| crystal | case | functional | remark | initial state (IS) energy with the zero set at the noninteracting neutral dangling bond, gas-phase H2 and Si0.75Ge0.25 valence-band-edge hole [eV] |
|---|---|---|---|---|
| a Ge dangling bond (backed by two Si and one Ge) near the interface of SiO2 on relaxed Si0.75Ge0.25(001) | 1.4 Å into the Si0.75Ge0.25 from interface 1, total charge +1, reaction: Ge-H + H in a bond of the channel → bare Ge + H2 | HISS | one path at one site in one model; the reactants have a lower arrangement; the same calculation in HSE06 missed its lab check | -0.11 |